C9H6N3O7Tb [No. 2]; r²SCAN+rVV10; effective electron mass at 5° to the b* axis: 2.6 mₑ; electron effective mass m_e* at 4° from a: 14 mₑ; conduction-band effective mass at 4° from the normal to the (001) plane: 36 mₑ
PuRb2As2O6 [No. 12]; DFT-r2SCAN; electron effective mass at 3° from the normal to the bc plane: 3.5 mₑ; electron effective mass m_e* along the b direction: 8.3 mₑ
C5H6ClN3 [No. 14]; r²SCAN+rVV10; electron effective mass m_e* along the b direction: 2.9 mₑ; effective mass m_n* for electrons 5° away from the c axis: 7.5 mₑ; electron effective mass at 5° from the normal to the bc plane: 27 mₑ
Ag2RaGeS4 [No. 121]; DFT-r2SCAN; electron eff. mass (ab plane): 0.21 mₑ; electron m* (∥ c): 0.29 mₑ
C18H20N2O4S2 [No. 2]; r²SCAN+rVV10; m_e* at 15° from [110]: 1.4 mₑ; m_e* at 22° from [1−10]: 4.0 mₑ; conduction-band effective mass at 3° from the normal to the (001) plane: 20 mₑ
CrIn2KF6 [No. 58]; r²SCAN+U; electron effective mass m_e* along the b direction: 1.1 mₑ; electron effective mass m_e* along the a direction: 1.5 mₑ; electron m* (∥ c): 1.5 mₑ
K2CuPu3O12 [C2/m]; DFT-r2SCAN; electron effective mass m_e* along the a direction: 2.3 mₑ; electron effective mass m_e* along the b direction: 3.6 mₑ
TiAl2MnO6 [No. 146]; r²SCAN+U; electron eff. mass (ab plane): 7.6 mₑ; electron m* (∥ c): 23 mₑ
Pr2NiZrO6 [P21/c]; r²SCAN+U; m_e* at 25° from [101]: 4.0 mₑ; electron effective mass m_e* along the b direction: 5.4 mₑ; m_e* at 10° from [10−1]: 13 mₑ
BiAsN [Cm]; r²SCAN+rVV10; electron effective mass m_e* along the b direction: 0.20 mₑ; electron effective mass m_e* along the a direction: 0.23 mₑ; effective mass of electrons along the ab-plane normal: 10 mₑ
RbLuZnTe2S [Cmcm]; r²SCAN+rVV10; electron effective mass m_e* along the a direction: 0.25 mₑ; electron m* (∥ c): 0.62 mₑ; electron effective mass m_e* along the b direction: 1.1 mₑ
NpFeAc2O8 [No. 2]; r²SCAN+U; electron effective mass m_e* along the a direction: 9.7 mₑ
Rb2LiIrH6 [P-3m1]; DFT-r2SCAN; electron eff. mass (ab plane): 1.2 mₑ; electron m* (∥ c): 1.1 mₑ
FeNa3O3 [No. 9]; r²SCAN+U; conduction-band effective mass at 25° from the normal to the (001) plane: 0.55 mₑ; electron effective mass m_e* along the b direction: 0.59 mₑ; m_e* at 7° from [10−1]: 0.60 mₑ
AuK5O2Br2 [No. 55]; r²SCAN+rVV10; electron m* (∥ c): 0.72 mₑ; electron effective mass m_e* along the b direction: 0.74 mₑ; electron effective mass m_e* along the a direction: 1.3 mₑ
AgNa3H4 [No. 31]; DFT-r2SCAN; electron m* (∥ c): 0.43 mₑ; electron effective mass m_e* along the a direction: 0.62 mₑ; electron effective mass m_e* along the b direction: 2.5 mₑ
SbAsP2 [No. 8]; r²SCAN+rVV10; electron effective mass at 10° from the normal to the bc plane: 0.12 mₑ; effective mass m_n* for electrons 10° away from the c axis: 0.72 mₑ; electron effective mass m_e* along the b direction: 1.2 mₑ
Ca3Li4Si2N6 [No. 12]; DFT-r2SCAN; electron effective mass m_e* along the b direction: 0.34 mₑ; conduction-band effective mass at 6° from the normal to the (001) plane: 1.2 mₑ; electron effective mass m_e* at 6° from a: 3.1 mₑ
Tl2Cu2HfS4 [C2/m]; DFT-r2SCAN; electron effective mass m_e* along the b direction: 0.33 mₑ; effective mass m_n* for electrons 10° away from the c axis: 0.57 mₑ; electron effective mass at 10° from the normal to the bc plane: 0.72 mₑ
Nb2CsPS10 [No. 7]; r²SCAN+rVV10; electron effective mass at 3° from the normal to the bc plane: 4.1 mₑ; electron effective mass m_e* along the b direction: 5.4 mₑ; effective mass m_n* for electrons 3° away from the c axis: 11 mₑ
CrNaAs2O7 [No. 5]; r²SCAN+U; conduction-band effective mass at 26° from the normal to the (001) plane: 1.4 mₑ; electron effective mass m_e* along the b direction: 2.3 mₑ; m_e* at 4° from [10−1]: 3.7 mₑ
AlTl2CsF6 [No. 166]; DFT-r2SCAN; electron eff. mass (ab plane): 0.61 mₑ; electron m* (∥ c): 0.65 mₑ
C20H20Cu5N6O14 [No. 2]; r²SCAN+rVV10; effective mass of electrons in the [110] direction: 13 mₑ
SiS2 [No. 5]; r²SCAN+rVV10; m_e* at 5° from [101]: 0.34 mₑ; electron effective mass m_e* along the b direction: 2.2 mₑ; m_e* at 8° from [10−1]: 4.7 mₑ
MnBiSrSbO6 [No. 7]; r²SCAN+U; effective mass m_n* for electrons 11° away from the c axis: 0.53 mₑ; electron effective mass at 11° from the normal to the bc plane: 1.5 mₑ; electron effective mass m_e* along the b direction: 6.0 mₑ
La5Si3N9 [No. 64]; DFT-r2SCAN; electron effective mass m_e* along the b direction: 0.97 mₑ; electron m* (∥ c): 2.5 mₑ; electron effective mass m_e* along the a direction: 5.2 mₑ
MnRb2S2 [No. 72]; r²SCAN+rVV10; electron effective mass m_e* along the a direction: 0.39 mₑ; electron m* (∥ c): 0.43 mₑ; electron effective mass m_e* along the b direction: 0.44 mₑ
GaNiSm3S7 [No. 173]; DFT-r2SCAN; electron eff. mass (ab plane): 6.0 mₑ; electron m* (∥ c): 4.0 mₑ
SnFrAs [No. 186]; r²SCAN+rVV10; electron eff. mass (ab plane): 0.29 mₑ; electron m* (∥ c): 0.14 mₑ
CuAc4O7 [No. 12]; DFT-r2SCAN; electron effective mass m_e* along the b direction: 0.44 mₑ; electron effective mass m_e* along the a direction: 4.6 mₑ
Na2LiTaSe4 [P-42m]; r²SCAN+rVV10; electron eff. mass (ab plane): 2.6 mₑ; electron m* (∥ c): 1.4 mₑ
Rb2CuF6 [I4/mmm]; DFT-r2SCAN; electron eff. mass (ab plane): 10 mₑ; electron m* (∥ c): 5.9 mₑ